Computed values

C$_{3}$GeSi$_{3}$Sn (P3m1) by optB88-vdW (remark: doubtful: it includes the strain energy of another functional's geometry) => formation enthalpy 0.46 eV/atom
GaO$_{6}$Sc$_{3}$ (R3) by DFT-LDA (remark: doubtful: it includes the strain energy of another functional's geometry) => formation enthalpy -3.44 eV/atom
ordered Sb$_{2}$Se$_{0.5}$Te$_{2.5}$ (C2/m) by PET-OMAD-S (machine-learned potential) => formation enthalpy -0.15 eV/atom
RhPtAl2 (P4/mmm) by DFT-LDA => formation enthalpy -1.03 eV/atom
Se$_{8}$Sn$_{3}$Ta (C2/m) by optB86b-vdW (remark: doubtful: it includes the strain energy of another functional's geometry) => formation enthalpy -0.43 eV/atom
CuNi$_{3}$ (I4/mmm) by SevenNet-l3i5 (machine-learned potential) => formation enthalpy 0.03 eV/atom
K3NaTe2O8 (P-3m1) by MACE-MPA-0 (machine-learned potential) => formation enthalpy -1.55 eV/atom
SrCaBrCl3 (R3m) by GGA-PBE => formation enthalpy -2.37 eV/atom
MoO$_{6}$Ta$_{3}$ (R3) by r²SCAN => formation enthalpy -2.19 eV/atom
MgO$_{4}$Sn$_{3}$ (Amm2) by PBE+D3(BJ) => formation enthalpy -1.57 eV/atom
WMoSe4 (Pmma), sheet, 1 layer by LDA+SOC (remark: doubtful: it includes the strain energy of another functional's geometry) => formation enthalpy -0.55 eV/atom
S$_{6}$Se$_{3}$TeZn$_{10}$ (P1) by GGA-PBEsol => formation enthalpy -0.72 eV/atom
Ag$_{4}$CsK$_{3}$O$_{4}$ (Imm2) by MACE-MPA-0 (machine-learned potential) => formation enthalpy -0.88 eV/atom
ordered SnS$_{1.5}$Se$_{0.5}$ (Pmn2$_{1}$) by r2SCAN+D3(BJ) (remark: doubtful: it includes the strain energy of another functional's geometry) => formation enthalpy -0.55 eV/atom
CuPt-ordered In$_{0.5}$Ga$_{0.5}$P (R3m) by GGA-PBEsol => formation enthalpy -0.27 eV/atom
Y2Sc2In2GaN7 (Imm2) by GGA-PBEsol => formation enthalpy -1.01 eV/atom
AsGaInN (R3m) by PBE+D3(BJ) (remark: doubtful: it includes the strain energy of another functional's geometry) => formation enthalpy 0.20 eV/atom
Ge$_{2}$PtZr (Pmn2$_{1}$) by GGA-PBE (remark: doubtful: it includes the strain energy of another functional's geometry) => formation enthalpy -0.56 eV/atom
ordered Al$_{0.5}$Ga$_{0.5}$P (P3m1) by DFT-LDA (remark: doubtful: it includes the strain energy of another functional's geometry) => formation enthalpy -0.48 eV/atom
HfMgO$_{5}$Zr (Amm2) by GGA-PBE (remark: doubtful: it includes the strain energy of another functional's geometry) => formation enthalpy -3.26 eV/atom
Mo$_{2}$NbW (Cmm2) by PET-MAD-S 1.6 (machine-learned potential) => formation enthalpy -0.03 eV/atom
GeO$_{8}$Si$_{2}$Sn (P1) by r²SCAN => formation enthalpy -2.31 eV/atom
AgCs$_{6}$CuO$_{2}$ (P$\bar{6}$m2) by DFT-LDA => formation enthalpy -0.56 eV/atom
As$_{2}$HfMg (I$\bar{4}$2d) by GGA-PBEsol => formation enthalpy -0.43 eV/atom
BiLiO$_{3}$ (R$\bar{3}$) by DFT-LDA => formation enthalpy -1.50 eV/atom
CHf$_{2}$N (P4/mmm) by MACE-MPA-0 (machine-learned potential) => formation enthalpy -1.51 eV/atom
NiPtRu$_{2}$ (Cm) by GGA-PBE (remark: doubtful: it includes the strain energy of another functional's geometry) => formation enthalpy 0.08 eV/atom
In2AlN2As (Cm) by MS2 (remark: doubtful: it includes the strain energy of another functional's geometry) => formation enthalpy -0.20 eV/atom
O$_{4}$SiTi (Cmmm) by DFT-LDA => formation enthalpy -3.24 eV/atom
ordered ZnS$_{0.75}$Se$_{0.25}$ (Amm2) by PET-OMAD-S (machine-learned potential) => formation enthalpy -0.78 eV/atom
CuHgI$_{4}$Li (P222) by PBE+D3(BJ) => formation enthalpy -0.75 eV/atom
InSe (R3m) by PET-OMAD-S+D3(BJ) (machine-learned potential) => formation enthalpy -0.43 eV/atom; vs observed: formation enthalpy = -118 kJ/mol (rhombohedral, 298 K)